DFT results

Q: What does DFT-LDA give for YAg₂Ga₂ (I4/mmm)?
A: The energy of formation is -0.32 eV per atom.

Q: What does DFT-LDA give for CsIBr (C2/m) (C2/m order with 100% unlike pairs) (remark: doubtful: it includes the strain energy of another functional's geometry)?
A: The energy of formation is -1.50 eV per atom.

Task: estimate the PET-OMAD-S (machine-learned potential) result for In₂YAl₂N₅ (I-4m2).
Answer: energy of formation -0.80 eV per atom

Q: What does r²SCAN give for Pt₂PSb₂Cl (P2₁)?
A: The energy of formation is -0.44 eV per atom.

Q: What does SevenNet-0 (machine-learned potential) give for TaNi2 (Cmmm)?
A: The energy of formation is -0.31 eV per atom.

Task: estimate the vdW-DF-C09 result for Ru₂MoAl₇Co (Cm) (remark: doubtful: it includes the strain energy of another functional's geometry).
Answer: energy of formation -0.36 eV per atom

Q: What does r²SCAN give for CsRhS₂ (R3m)?
A: The energy of formation is -0.89 eV per atom.

Q: What does MS-B86bl give for MgCoIrSn (F-43m)?
A: The energy of formation is -0.25 eV per atom.

Task: estimate the DFT-LDA result for SrNiPdInSi (Pma2) (remark: doubtful: it includes the strain energy of another functional's geometry).
Answer: energy of formation -0.61 eV per atom

Task: estimate the PET-OMAD-S (machine-learned potential) result for Cd2Zn2SSe3 (R3m).
Answer: energy of formation -0.61 eV per atom

Q: What does DFT-LDA give for FeCo9Ni2 (P3m1) (remark: doubtful: it includes the strain energy of another functional's geometry)?
A: The energy of formation is 0.02 eV per atom.

Q: What does HSE give for In2TiN3 (Cmmm)?
A: The energy of formation is -0.17 eV per atom.